DFT results

Q: What does DD-r2SCAN give for the (Mg_Hf + V_O) complex in m-HfO2 (O site with 3 Hf ligands, mean bond length 2.08 Å, net spin moment 0 μB when the charge is +2 and 1 μB when it is +1) (remark: one charge is never the lowest (negative U); the carrier changes its orbital on the way; one vibration describes it poorly; from an extrapolated curve; such barriers missed their lab check, and real ones can be far lower)?
A: The Eb (Marcus), electron capture, q = +2 is 0.19 eV.

Q: What does HISS give for the (Sn_Ga + V_As) complex in zinc-blende AsGa (spin state with total moment 0 μB for defect charge 0 and 1 μB for defect charge -1) (remark: the same atoms are lower as another defect; other motions may carry the capture; such barriers missed their lab check, and real ones can be far lower)?
A: The nonradiative hole capture barrier in the Marcus approximation, charge state -1 before capture is 0.48 eV.

Q: What does r2SCAN meta-GGA give for the Se_O defect in monoclinic O2Zr (O site with 4 Zr ligands, mean bond length 2.21 Å, net spin moment 1 μB when the charge is +5 and 0 μB when it is +4) (remark: it has rearranged away from the named sites; one charge is never the lowest (negative U); an unsure charge correction; one charge would lose its carrier to a band; the host also self-traps holes; from an extrapolated curve; such barriers missed their lab check, and real ones can be far lower)?
A: The nonradiative hole capture barrier in the Marcus approximation, charge state +4 before capture is 0.37 eV.

Task: estimate the HISS result for the O_i defect in rock-salt MgO (spin state with total moment 1 μB for defect charge +1 and 0 μB for defect charge 0) (remark: the carrier changes its orbital on the way; such barriers missed their lab check, and real ones can be far lower).
Answer: nonradiative hole capture barrier in the Marcus approximation, charge state 0 before capture 0.06 eV

Q: What does r2SCAN meta-GGA give for C on O's site next to interstitial H in β-Ga2O3 (C2/m) (on the O site with 3 Ga neighbours at a mean 1.91 Å, net spin 0 μB at charge +3 and 1 μB at charge +2, in a metastable form at charge +3) (remark: it has rearranged away from the named sites; one charge is never the lowest (negative U); one vibration describes it poorly; the host also self-traps holes; from an extrapolated curve; such barriers missed their lab check, and real ones can be far lower)?
A: The nonradiative hole capture barrier in the Marcus approximation, charge state +2 before capture is 0.09 eV.

Q: What does r2SCAN meta-GGA give for the N_i defect in bixbyite In2O3 (spin state with total moment 1 μB for defect charge +2 and 2 μB for defect charge +1) (remark: one vibration describes it poorly; the carrier changes its orbital on the way; from an extrapolated curve; such barriers missed their lab check, and real ones can be far lower)?
A: The Eb (Marcus), electron capture, q = +2 is 0.46 eV.

Q: What does HSE06 hybrid DFT give for F on O's site next to a vacancy of O in alpha-quartz SiO2 (P3221) (net spin 0 μB at charge +3 and 1 μB at charge +2, in a metastable form at charge +3) (remark: one charge is never the lowest (negative U); the pair isn't bound at some charges; an unsure charge correction; other motions may carry the capture; the carrier changes its orbital on the way; one vibration describes it poorly; such barriers missed their lab check, and real ones can be far lower)?
A: The Eb (Marcus), electron capture, q = +3 is 1.43 eV.

Q: What does DD-r2SCAN give for the (Mg_Si + V_Si) complex in 4H-CSi (both defects at cubic (k) sites of the Si sublattice, net magnetic moment 0 μB at q = 0 and 1 μB at q = -1, not the lowest-energy form but a metastable one at q = 0) (remark: the same atoms are lower as another defect; may be a broken-symmetry spin state; such barriers missed their lab check, and real ones can be far lower)?
A: The nonradiative hole capture barrier in the Marcus approximation, charge state -1 before capture is 0.13 eV.

Task: estimate the HSE06 hybrid DFT result for Se on Zn's site in zinc-blende ZnSe (F-43m) (net spin 0 μB at charge +2 and 1 μB at charge +1) (remark: the carrier changes its orbital on the way; such barriers missed their lab check, and real ones can be far lower).
Answer: Eb (Marcus), electron capture, q = +2 0.57 eV, classical hole trapping barrier from configuration-coordinate potential energy curves, defect charge +1 before capture 0.11 eV and nonradiative hole capture barrier in the Marcus approximation, charge state +1 before capture 0.11 eV

Task: estimate the r2SCAN meta-GGA result for the Pd_Ga defect in CuAu-I ordered In0.5Ga0.5As (spin state with total moment 1 μB for defect charge 0 and 0 μB for defect charge -1) (remark: one charge would lose its carrier to a band; from an extrapolated curve; such barriers missed their lab check, and real ones can be far lower).
Answer: Eb (Marcus), electron capture, q = 0 0.03 eV, classical hole trapping barrier from configuration-coordinate potential energy curves, defect charge -1 before capture 0.10 eV and nonradiative hole capture barrier in the Marcus approximation, charge state -1 before capture 0.10 eV

Q: What does HISS give for the Al_i defect in sapphire (Al2O3) (net magnetization 0 μB (q = +1), 1 μB (q = 0), metastable geometry for q = +1) (remark: a lower electronic state was found; other motions may carry the capture; from an extrapolated curve; such barriers missed their lab check, and real ones can be far lower)?
A: The nonradiative hole capture barrier in the Marcus approximation, charge state 0 before capture is 2.44 eV.

Task: estimate the HSE06 hybrid DFT result for the Ni_B defect in cubic AsB (F-43m, no. 216) (spin state with total moment 2 μB for defect charge -1 and 1 μB for defect charge -2) (remark: the carrier changes its orbital on the way; such barriers missed their lab check, and real ones can be far lower).
Answer: Eb (Marcus), electron capture, q = -1 0.01 eV

Q: What does HSE06 hybrid DFT give for the C_La defect in A-type La2O3 (net magnetization 1 μB (q = -2), 2 μB (q = -3), metastable geometry for q = -2) (remark: one charge is never the lowest (negative U); the same atoms are lower as another defect; other motions may carry the capture; the carrier changes its orbital on the way; one vibration describes it poorly; such barriers missed their lab check, and real ones can be far lower)?
A: The Eb (Marcus), electron capture, q = -2 is 0.05 eV.

Task: estimate the DD-r2SCAN result for the Rh_Ga defect in zinc-blende GaP (F-43m, no. 216) (spin state with total moment 1 μB for defect charge +1 and 0 μB for defect charge 0) (remark: the spin is unsure; a lower electronic state was found; the carrier changes its orbital on the way; such barriers missed their lab check, and real ones can be far lower).
Answer: nonradiative hole capture barrier in the Marcus approximation, charge state 0 before capture 0.11 eV

Q: What does HSE06 hybrid DFT give for the (Hf_Si + Mg_Si) complex in beta-N4Si3 (P63/m, no. 176) (spin state with total moment 1 μB for defect charge -1 and 0 μB for defect charge -2) (remark: such barriers missed their lab check, and real ones can be far lower)?
A: The nonradiative hole capture barrier in the Marcus approximation, charge state -2 before capture is 0.17 eV.

Q: What does HISS give for B on Si's site in HfSiO4 (I41/amd) (net spin 1 μB at charge 0 and 0 μB at charge -1) (remark: the carrier changes its orbital on the way; such barriers missed their lab check, and real ones can be far lower)?
A: The nonradiative hole capture barrier in the Marcus approximation, charge state -1 before capture is 0.00 eV.

Task: estimate the DD-r2SCAN result for the V_O defect in zircon (O4SiZr) (spin state with total moment 0 μB for defect charge 0 and 1 μB for defect charge -1) (remark: such barriers missed their lab check, and real ones can be far lower).
Answer: Eb (Marcus), electron capture, q = 0 0.02 eV

Task: estimate the DD-r2SCAN result for Y-site Mn in cubic Y2O3 (Ia-3) (on the Y site with 6 O neighbours at a mean 2.28 Å, net spin 3 μB at charge +1 and 4 μB at charge 0) (remark: the carrier changes its orbital on the way; such barriers missed their lab check, and real ones can be far lower).
Answer: Eb (Marcus), electron capture, q = +1 1.25 eV

Task: estimate the DD-r2SCAN result for vanadium at the Ti position in anatase O2Ti (I41/amd, no. 141) (spin state with total moment 0 μB for defect charge +1 and 1 μB for defect charge 0) (remark: the carrier changes its orbital on the way; such barriers missed their lab check, and real ones can be far lower).
Answer: Eb (Marcus), electron capture, q = +1 0.14 eV

Q: What does HSE06 hybrid DFT give for the Ag_C defect in cubic diamond (C) (spin state with total moment 2 μB for defect charge -1 and 1 μB for defect charge -2) (remark: the spin is unsure; such barriers missed their lab check, and real ones can be far lower)?
A: The Eb (Marcus), electron capture, q = -1 is 1.35 eV.

Q: What does DD-r2SCAN give for the (Au_Si + C_i) complex in diamond cubic Si (Fd-3m, no. 227) (spin state with total moment 2 μB for defect charge +1 and 1 μB for defect charge 0) (remark: the same atoms are lower as another defect; the spin is unsure; the carrier changes its orbital on the way; such barriers missed their lab check, and real ones can be far lower)?
A: The nonradiative hole capture barrier in the Marcus approximation, charge state 0 before capture is 0.01 eV.

Task: estimate the r2SCAN meta-GGA result for the (B_Ga + Fe_Ga) complex in hexagonal GaN (spin state with total moment 4 μB for defect charge +1 and 5 μB for defect charge 0) (remark: may be a broken-symmetry spin state; from an extrapolated curve; such barriers missed their lab check, and real ones can be far lower).
Answer: Eb (Marcus), electron capture, q = +1 0.68 eV, classical hole trapping barrier from configuration-coordinate potential energy curves, defect charge 0 before capture 0.23 eV and nonradiative hole capture barrier in the Marcus approximation, charge state 0 before capture 0.17 eV

Q: What does HSE06 hybrid DFT give for Mo on Zn's site in wurtzite ZnO (P63mc) (net spin 1 μB at charge +3 and 2 μB at charge +2) (remark: such barriers missed their lab check, and real ones can be far lower)?
A: The Eb (Marcus), electron capture, q = +3 is 0.04 eV and the nonradiative hole capture barrier in the Marcus approximation, charge state +2 before capture is 0.00 eV.

Task: estimate the r2SCAN meta-GGA result for the V_Be defect in wurtzite BeO (spin state with total moment 2 μB for defect charge 0 and 1 μB for defect charge -1) (remark: the carrier changes its orbital on the way; such barriers missed their lab check, and real ones can be far lower).
Answer: nonradiative hole capture barrier in the Marcus approximation, charge state -1 before capture 0.09 eV

Task: estimate the HSE06 hybrid DFT result for the (W_In + V_Ga) complex in monoclinic GaInO4Zn (P2/m, no. 10) (cations ordered, In site, first shell of 6 O with mean distance 2.19 Å, m_tot = 0 μB at q = 0 and 1 μB at q = -1, metastable (not lowest-energy) state at q = 0) (remark: the same atoms are lower as another defect; from an extrapolated curve; such barriers missed their lab check, and real ones can be far lower).
Answer: Eb (Marcus), electron capture, q = 0 0.21 eV and nonradiative hole capture barrier in the Marcus approximation, charge state -1 before capture 0.68 eV

Task: estimate the r2SCAN meta-GGA result for the V_Sc defect in cubic O3Sc2 (Ia-3, no. 206) (Sc site with 6 O ligands, mean bond length 2.12 Å, net spin moment 1 μB when the charge is -2 and 0 μB when it is -3) (remark: one charge is never the lowest (negative U); from an extrapolated curve; such barriers missed their lab check, and real ones can be far lower).
Answer: Eb (Marcus), electron capture, q = -2 2.23 eV, classical hole trapping barrier from configuration-coordinate potential energy curves, defect charge -3 before capture 0.00 eV and nonradiative hole capture barrier in the Marcus approximation, charge state -3 before capture 0.00 eV

Q: What does r2SCAN meta-GGA give for the Pt_Al defect in 2H-AlN (spin state with total moment 3 μB for defect charge 0 and 2 μB for defect charge -1) (remark: such barriers missed their lab check, and real ones can be far lower)?
A: The Eb (Marcus), electron capture, q = 0 is 1.46 eV, the classical hole trapping barrier from configuration-coordinate potential energy curves, defect charge -1 before capture is 1.35 eV and the nonradiative hole capture barrier in the Marcus approximation, charge state -1 before capture is 1.24 eV.

Q: What does r2SCAN meta-GGA give for O on As's site in zinc-blende AlAs (F-43m) (net spin 0 μB at charge +1 and 1 μB at charge 0) (remark: other motions may carry the capture; such barriers missed their lab check, and real ones can be far lower)?
A: The Eb (Marcus), electron capture, q = +1 is 0.03 eV.

Task: estimate the DD-r2SCAN result for the V_Ge defect in α-quartz GeO2 (P3121, no. 152) (net magnetization 0 μB (q = 0), 1 μB (q = -1), metastable geometry for q = 0) (remark: a lower electronic state was found; it has rearranged away from the named sites; one charge is never the lowest (negative U); one vibration describes it poorly; the carrier changes its orbital on the way; from an extrapolated curve; such barriers missed their lab check, and real ones can be far lower).
Answer: Eb (Marcus), electron capture, q = 0 0.11 eV and nonradiative hole capture barrier in the Marcus approximation, charge state -1 before capture 0.02 eV

Task: estimate the HSE06 hybrid DFT result for the (V_O + V_O) complex in ordered Hf0.5Zr0.5O2 (Pc, no. 7) (on the O site with 2 Hf + 1 Zr neighbours at a mean 2.11 Å and the O site with 2 Hf + 2 Zr neighbours at a mean 2.19 Å, net spin 0 μB at charge +2 and 1 μB at charge +1) (remark: such barriers missed their lab check, and real ones can be far lower).
Answer: Eb (Marcus), electron capture, q = +2 0.07 eV

Q: What does r2SCAN meta-GGA give for the P_i defect in cubic InP (F-43m, no. 216) (spin state with total moment 0 μB for defect charge +3 and 1 μB for defect charge +2) (remark: one charge is never the lowest (negative U); one vibration describes it poorly; such barriers missed their lab check, and real ones can be far lower)?
A: The Eb (Marcus), electron capture, q = +3 is 0.07 eV, the classical hole trapping barrier from configuration-coordinate potential energy curves, defect charge +2 before capture is 0.19 eV and the nonradiative hole capture barrier in the Marcus approximation, charge state +2 before capture is 0.15 eV.

Task: estimate the HSE06 hybrid DFT result for the S_O defect in tetragonal rutile O2Sn (net magnetization 0 μB (q = +2), 1 μB (q = +1), metastable geometry for q = +2) (remark: one charge is never the lowest (negative U); a lower electronic state was found; one vibration describes it poorly; from an extrapolated curve; such barriers missed their lab check, and real ones can be far lower).
Answer: Eb (Marcus), electron capture, q = +2 0.06 eV and nonradiative hole capture barrier in the Marcus approximation, charge state +1 before capture 0.16 eV